Calculations on Ni(111) with adsorbed CH3CH(CH3)NCHCNC(CH2)CH3 with rev-vdW-DF2 yield a net charge of the adsorbed species by Bader analysis of -0.88 e, an adsorption-induced work function change at a coverage of one adsorbate per 1.32 nm² of -1.07 eV and a highest unscaled harmonic adsorbate frequency ω_max of 3033 cm-1.

Calculations on SiH3SiH* on Ni/Si-terminated NiSi(111) with rev-vdW-DF2 (remark: some starts fell apart, so it may be short-lived) yield a net charge of the adsorbed species by Bader analysis of 0.05 e, an adsorption-induced work function change at a coverage of one adsorbate per 1.16 nm² of -0.12 eV and a highest unscaled harmonic adsorbate frequency ω_max of 2149 cm-1.

With rev-vdW-DF2, we obtain for Cu(hfac)2 adsorbed on Al-terminated θ-CuAl2(001) precovered with 3.8 C2H5 per nm² (1.83 nm² cell, hfac: hexafluoroacetylacetonate) (remark: the surface itself rearranges) a net charge of the adsorbed species by Bader analysis of -4.97 e, a ΔΦ_ads of 0.44 eV and a highest unscaled harmonic adsorbate frequency ω_max of 3131 cm-1.

Calculations on CCHCHC adsorbed on C49 TiSi2(021) with Si termination (a < c < b setting) with rev-vdW-DF2 yield a net charge of the adsorbed species by Bader analysis of -3.38 e, an adsorption-induced work function change at a coverage of one adsorbate per 1.36 nm² of -0.30 eV and a highest unscaled harmonic adsorbate frequency ω_max of 3052 cm-1.